r²SCAN with semicore states run on amorphous InGaZnO4 of low density (5.53 g/cm³), Zn atom (bonded to 5 O at 1.93 to 2.45 Å), defect-free, quenched sample 5 (remark: such values missed their lab check; a learned potential made the glass) finished: ⁶⁷Zn C_Q = -33.3 MHz